Relaxed structures from a DFT study of NH2 adsorbed on Si-terminated tetragonal WSi2(112) precovered with 14.5 Si per nm²

They can include metastable forms and reference structures, such as a clean host or a free molecule. Learned potentials proposed many of the starting structures, and made any amorphous part.

A slab (H2NSi78W24), relaxed in rev-vdW-DF2 with the first 48 atoms held:
105
Lattice="12.8777 0 0 -3.2607 9.6582 0 0 0 27.5" pbc="T T F"
Si 3.079 3.092 6
Si 9.518 3.092 6
Si -0.154 6.311 6
Si 6.285 6.311 6
Si 3.051 9.531 6
Si 9.49 9.531 6
Si 5.51 2.3 6.67
Si 11.949 2.3 6.67
Si 2.276 5.519 6.67
Si 8.715 5.519 6.67
Si -0.957 8.739 6.67
Si 5.482 8.739 6.67
W 1.479 1.485 7.322
W 7.918 1.485 7.322
W 4.685 4.705 7.322
W 11.124 4.705 7.322
W 1.451 7.924 7.322
W 7.89 7.924 7.322
Si 3.887 0.671 7.973
Si 10.326 0.671 7.973
Si 0.654 3.89 7.973
Si 7.093 3.89 7.973
Si 3.86 7.109 7.973
Si 10.299 7.109 7.973
Si 3.085 3.098 8.643
Si 9.524 3.098 8.643
Si -0.148 6.317 8.643
Si 6.29 6.317 8.643
Si 3.057 9.537 8.643
Si 9.496 9.537 8.643
W 5.493 2.283 9.294
W 11.932 2.283 9.294
W 2.26 5.503 9.294
W 8.699 5.503 9.294
W -0.973 8.722 9.294
W 5.465 8.722 9.294
Si 1.462 1.468 9.946
Si 7.901 1.468 9.946
Si 4.668 4.688 9.946
Si 11.107 4.688 9.946
Si 1.435 7.907 9.946
Si 7.874 7.907 9.946
Si 3.893 0.676 10.616
Si 10.332 0.676 10.616
Si 0.66 3.896 10.616
Si 7.099 3.896 10.616
Si 3.866 7.115 10.616
Si 10.304 7.115 10.616
W 9.489 9.53 11.229
W 3.082 3.094 11.324
W 9.514 3.08 11.258
W -0.155 6.324 11.275
W 6.282 6.32 11.331
W 3.044 9.518 11.312
Si 5.51 2.262 11.901
Si 11.925 2.275 11.912
Si 2.257 5.504 11.916
Si 8.721 5.504 11.888
Si -1.028 8.749 11.93
Si 5.47 8.715 11.922
Si 1.44 1.46 12.613
Si 4.692 4.714 12.633
Si 11.105 4.674 12.645
Si 7.962 7.995 12.569
Si 7.922 1.462 12.697
Si 1.424 7.933 12.694
W 10.369 0.699 13.228
W 0.648 3.903 13.18
W 7.143 3.88 13.19
W 10.33 7.093 13.233
W 3.869 0.721 13.258
W 3.841 7.12 13.332
Si -0.191 6.244 13.827
Si 9.57 3.117 13.852
Si 6.358 6.242 13.933
Si 2.979 3.133 13.978
Si 3.004 9.532 13.958
Si -0.499 1.849 14.463
Si 5.414 2.614 14.493
Si 8.752 5.507 14.478
Si 2.113 5.644 14.55
Si -0.789 8.549 14.514
Si 5.384 9.06 14.486
Si 8.884 8.78 14.749
Si 2.681 1.309 15.584
Si -0.373 4.191 15.679
Si 4.857 5.973 15.725
Si 9.698 1.475 15.808
Si 7.784 3.305 15.798
Si -2.012 6.092 15.811
Si 4.882 0.441 16.004
Si 7.249 7.268 16.014
Si 3.515 7.861 16.05
Si 0.539 0.484 16.331
Si 3.757 3.882 16.258
Si 1.632 5.082 16.806
Si -0.882 8.054 16.837
Si 11.78 2.223 16.927
Si 5.679 2.519 16.938
Si 8.675 5.412 16.898
Si 5.571 8.948 16.879
Si 1.477 7.454 17.314
N 1.836 8.062 18.887
H 2.775 8.102 19.277
H 1.156 8.586 19.431

A slab (H2NSi78W24), relaxed in rev-vdW-DF2 with the first 48 atoms held:
105
Lattice="12.8777 0 0 -3.2607 9.6582 0 0 0 27.5" pbc="T T F"
Si 3.079 3.092 6
Si 9.518 3.092 6
Si -0.154 6.311 6
Si 6.285 6.311 6
Si 3.051 9.531 6
Si 9.49 9.531 6
Si 5.51 2.3 6.67
Si 11.949 2.3 6.67
Si 2.276 5.519 6.67
Si 8.715 5.519 6.67
Si -0.957 8.739 6.67
Si 5.482 8.739 6.67
W 1.479 1.485 7.322
W 7.918 1.485 7.322
W 4.685 4.705 7.322
W 11.124 4.705 7.322
W 1.451 7.924 7.322
W 7.89 7.924 7.322
Si 3.887 0.671 7.973
Si 10.326 0.671 7.973
Si 0.654 3.89 7.973
Si 7.093 3.89 7.973
Si 3.86 7.109 7.973
Si 10.299 7.109 7.973
Si 3.085 3.098 8.643
Si 9.524 3.098 8.643
Si -0.148 6.317 8.643
Si 6.29 6.317 8.643
Si 3.057 9.537 8.643
Si 9.496 9.537 8.643
W 5.493 2.283 9.294
W 11.932 2.283 9.294
W 2.26 5.503 9.294
W 8.699 5.503 9.294
W -0.973 8.722 9.294
W 5.465 8.722 9.294
Si 1.462 1.468 9.946
Si 7.901 1.468 9.946
Si 4.668 4.688 9.946
Si 11.107 4.688 9.946
Si 1.435 7.907 9.946
Si 7.874 7.907 9.946
Si 3.893 0.676 10.616
Si 10.332 0.676 10.616
Si 0.66 3.896 10.616
Si 7.099 3.896 10.616
Si 3.866 7.115 10.616
Si 10.304 7.115 10.616
W 9.486 9.534 11.238
W 3.086 3.093 11.328
W 9.515 3.084 11.259
W -0.162 6.325 11.291
W 6.283 6.315 11.333
W 3.041 9.514 11.305
Si 5.505 2.255 11.891
Si 11.922 2.285 11.905
Si 2.263 5.498 11.927
Si 8.714 5.503 11.887
Si -1.032 8.745 11.94
Si 5.469 8.712 11.917
Si 1.442 1.472 12.578
Si 4.689 4.709 12.627
Si 11.1 4.683 12.65
Si 7.948 8.001 12.557
Si 7.928 1.459 12.673
Si 1.426 7.934 12.672
W 10.355 0.7 13.233
W 0.648 3.923 13.215
W 7.135 3.863 13.189
W 3.864 0.702 13.264
W 3.844 7.117 13.312
W 10.304 7.096 13.265
Si 9.562 3.119 13.846
Si -0.225 6.277 13.83
Si 6.329 6.23 13.929
Si 3.01 9.508 13.924
Si 2.956 3.047 13.975
Si -0.499 1.838 14.42
Si 5.434 2.549 14.476
Si 8.687 5.508 14.479
Si 5.373 9.065 14.486
Si 2.008 5.84 14.592
Si -0.97 8.665 14.553
Si 8.79 8.713 14.79
Si 2.699 1.254 15.629
Si -0.547 4.069 15.622
Si 4.792 5.984 15.7
Si 9.661 1.455 15.793
Si 7.766 3.269 15.786
Si 10.794 5.994 15.804
Si 4.933 0.395 15.99
Si 7.187 7.229 16.045
Si 3.839 3.819 16.141
Si 3.486 7.915 16.06
Si 0.426 0.592 16.195
Si 1.588 4.565 16.727
Si -0.642 7.689 16.73
Si 5.696 2.475 16.948
Si 8.621 5.372 16.907
Si 5.547 8.95 16.887
Si 11.664 2.207 17.016
Si 1.557 6.846 16.959
N -1.183 8.258 18.268
H -2.172 8.289 18.51
H -0.619 8.851 18.87

A slab (H2NSi78W24), relaxed in rev-vdW-DF2 with the first 48 atoms held:
105
Lattice="12.8777 0 0 -3.2607 9.6582 0 0 0 27.5" pbc="T T F"
Si 3.079 3.092 6
Si 9.518 3.092 6
Si -0.154 6.311 6
Si 6.285 6.311 6
Si 3.051 9.531 6
Si 9.49 9.531 6
Si 5.51 2.3 6.67
Si 11.949 2.3 6.67
Si 2.276 5.519 6.67
Si 8.715 5.519 6.67
Si -0.957 8.739 6.67
Si 5.482 8.739 6.67
W 1.479 1.485 7.322
W 7.918 1.485 7.322
W 4.685 4.705 7.322
W 11.124 4.705 7.322
W 1.451 7.924 7.322
W 7.89 7.924 7.322
Si 3.887 0.671 7.973
Si 10.326 0.671 7.973
Si 0.654 3.89 7.973
Si 7.093 3.89 7.973
Si 3.86 7.109 7.973
Si 10.299 7.109 7.973
Si 3.085 3.098 8.643
Si 9.524 3.098 8.643
Si -0.148 6.317 8.643
Si 6.29 6.317 8.643
Si 3.057 9.537 8.643
Si 9.496 9.537 8.643
W 5.493 2.283 9.294
W 11.932 2.283 9.294
W 2.26 5.503 9.294
W 8.699 5.503 9.294
W -0.973 8.722 9.294
W 5.465 8.722 9.294
Si 1.462 1.468 9.946
Si 7.901 1.468 9.946
Si 4.668 4.688 9.946
Si 11.107 4.688 9.946
Si 1.435 7.907 9.946
Si 7.874 7.907 9.946
Si 3.893 0.676 10.616
Si 10.332 0.676 10.616
Si 0.66 3.896 10.616
Si 7.099 3.896 10.616
Si 3.866 7.115 10.616
Si 10.304 7.115 10.616
W 9.488 9.534 11.236
W 3.082 3.096 11.346
W 9.515 3.079 11.261
W -0.158 6.321 11.271
W 6.286 6.315 11.331
W 3.04 9.514 11.316
Si 5.511 2.257 11.894
Si 11.931 2.284 11.908
Si 2.258 5.498 11.946
Si 8.716 5.502 11.881
Si -1.026 8.748 11.92
Si 5.467 8.717 11.912
Si 7.953 7.992 12.549
Si 1.436 1.471 12.595
Si 4.696 4.715 12.643
Si 11.101 4.671 12.636
Si 7.918 1.453 12.696
Si 1.421 7.942 12.681
W 10.37 0.698 13.226
W 0.634 3.911 13.221
W 7.145 3.874 13.189
W 10.317 7.091 13.227
W 3.862 0.718 13.266
W 3.864 7.127 13.325
Si 9.572 3.114 13.844
Si -0.224 6.265 13.796
Si 6.361 6.246 13.931
Si 2.964 3.108 13.998
Si 3.022 9.524 13.996
Si -0.513 1.833 14.454
Si 5.452 2.552 14.474
Si 8.737 5.497 14.474
Si -0.931 8.628 14.505
Si 5.423 9.022 14.481
Si 1.989 6.006 14.638
Si 8.857 8.766 14.739
Si 2.692 1.277 15.605
Si -0.503 4.159 15.651
Si 4.822 5.912 15.681
Si 9.705 1.454 15.786
Si 7.788 3.265 15.785
Si 10.789 6.089 15.817
Si 4.885 0.369 16.029
Si 7.26 7.243 16.016
Si 3.643 7.875 16.092
Si 3.849 3.778 16.207
Si 0.512 0.494 16.319
Si 1.645 4.74 16.604
Si 1.314 7.576 16.656
Si 5.722 2.43 16.946
Si 8.638 5.372 16.908
Si -1.059 8.066 16.853
Si 5.665 8.966 16.898
Si 11.735 2.203 16.951
N 1.545 6.08 17.953
H 2.385 6.168 18.538
H 0.729 5.972 18.571

A slab (H2NSi78W24), relaxed in rev-vdW-DF2 with the first 48 atoms held:
105
Lattice="12.8777 0 0 -3.2607 9.6582 0 0 0 27.5" pbc="T T F"
Si 3.079 3.092 6
Si 9.518 3.092 6
Si -0.154 6.311 6
Si 6.285 6.311 6
Si 3.051 9.531 6
Si 9.49 9.531 6
Si 5.51 2.3 6.67
Si 11.949 2.3 6.67
Si 2.276 5.519 6.67
Si 8.715 5.519 6.67
Si -0.957 8.739 6.67
Si 5.482 8.739 6.67
W 1.479 1.485 7.322
W 7.918 1.485 7.322
W 4.685 4.705 7.322
W 11.124 4.705 7.322
W 1.451 7.924 7.322
W 7.89 7.924 7.322
Si 3.887 0.671 7.973
Si 10.326 0.671 7.973
Si 0.654 3.89 7.973
Si 7.093 3.89 7.973
Si 3.86 7.109 7.973
Si 10.299 7.109 7.973
Si 3.085 3.098 8.643
Si 9.524 3.098 8.643
Si -0.148 6.317 8.643
Si 6.29 6.317 8.643
Si 3.057 9.537 8.643
Si 9.496 9.537 8.643
W 5.493 2.283 9.294
W 11.932 2.283 9.294
W 2.26 5.503 9.294
W 8.699 5.503 9.294
W -0.973 8.722 9.294
W 5.465 8.722 9.294
Si 1.462 1.468 9.946
Si 7.901 1.468 9.946
Si 4.668 4.688 9.946
Si 11.107 4.688 9.946
Si 1.435 7.907 9.946
Si 7.874 7.907 9.946
Si 3.893 0.676 10.616
Si 10.332 0.676 10.616
Si 0.66 3.896 10.616
Si 7.099 3.896 10.616
Si 3.866 7.115 10.616
Si 10.304 7.115 10.616
W 9.487 9.531 11.233
W 3.084 3.09 11.334
W 9.515 3.084 11.257
W -0.155 6.323 11.282
W 3.05 9.514 11.326
W 6.274 6.319 11.371
Si 5.506 2.262 11.892
Si 11.921 2.276 11.907
Si 2.254 5.506 11.928
Si 8.72 5.519 11.882
Si -1.026 8.748 11.931
Si 5.464 8.693 12.008
Si 7.955 7.997 12.549
Si 1.441 1.456 12.579
Si 7.966 1.479 12.629
Si 4.684 4.713 12.62
Si 11.114 4.682 12.627
Si 1.407 7.93 12.671
W 10.386 0.682 13.222
W 0.646 3.897 13.19
W 7.153 3.87 13.175
W 10.329 7.094 13.223
W 3.873 0.71 13.278
W 3.773 7.098 13.358
Si 9.584 3.166 13.826
Si -0.199 6.244 13.832
Si 3.068 9.577 13.881
Si 2.965 3.077 13.98
Si 6.382 6.172 13.97
Si -0.484 1.828 14.441
Si 5.428 2.61 14.476
Si 8.777 5.49 14.484
Si -0.844 8.556 14.546
Si 2.065 5.597 14.61
Si 8.87 8.755 14.716
Si 5.358 9.37 14.744
Si 2.604 1.273 15.588
Si 4.691 5.951 15.574
Si 9.691 1.683 15.702
Si 7.739 3.323 15.731
Si -0.442 4.083 15.655
Si 10.825 6.003 15.803
Si 7.426 7.161 15.938
Si 2.825 8.165 15.925
Si 4.84 0.566 15.983
Si 3.767 3.832 16.212
Si 0.443 0.495 16.303
Si 0.936 6.944 16.601
Si 5.081 7.993 16.697
Si 1.554 4.728 16.907
Si 8.687 5.306 16.928
Si -1.163 8.019 16.903
Si 11.702 2.203 17.005
Si 5.702 2.555 16.963
N 5.304 8.398 18.347
H 6.195 8.304 18.826
H 4.595 8.869 18.9
